Simulation summary

With r2SCAN, we obtain for Cu_i near the SiO<sub>2</sub>/Si(001) interface in model 2 (2.7 Å into the Si from interface 1, bonded to 1 O + 6 Si at charge +1, bonded to 1 O + 1 Si at charge -1) (remark: one site in one model; one charge is only metastable) an energy of the +1/0 charge transition level above the valence-band maximum of silicon of 0.91 eV. Calculations on H interstitial near the Si<sub>3</sub>N<sub>4</sub>–Si(111) interface (site in a-Si<sub>3</sub>N<sub>4</sub> at 1.3 Å from interface no. 2, coordinated by 1 N in the +1 state and by 1 N in the -1 state) with TASK (remark: one site in one model; its rebonding leaves an atom further out short of a bond; the H stays a proton, with its electrons on the stack's own atoms; the same calculation in HSE06 missed its lab check) yield an energy of the +1/0 charge transition level above the valence-band maximum of silicon of 0.75 eV. Calculations on In_Si in the vicinity of the HfO<sub>2</sub>/Si(001) interface (depth 3.0 Å in the Si, upper (001) face against HfO<sub>2</sub>, interface 1) with r2SCAN (remark: one site in one model; the same calculation in HSE06 missed its lab check) yield an energy of the 0/-1 charge transition level above the valence-band maximum of silicon of 0.22 eV.